First-principles data

HSE06-D3(BJ)//r2SCAN+rVV10 with a ωB97M-V cluster correction run on amorphous SiO2 with 1.4 free OH per nm², etch step (*O)3Si(OH) + HF(g) → (*O)2SiF(OH) + *OH (HF breaking the Si-O back bond, with a neighbouring group of the surface as the proton's relay), at the Si that starts bonded to O at 1.62, O at 1.64, O at 1.64 and O at 1.66 Å, whose 1.64 Å bond breaks, 1.45 nm² cell (remark: r2SCAN+rVV10 missed its lab check on barriers; one patch of a glass that a learned potential made; one site of one small amorphous model; other bonds change too; the surface is metastable, as it has a lower form) finished: reaction barrier measured from the adsorbed initial state = 1.62 eV, transition-state energy relative to the separated reactants = 1.05 eV, E_a,rev = 2.11 eV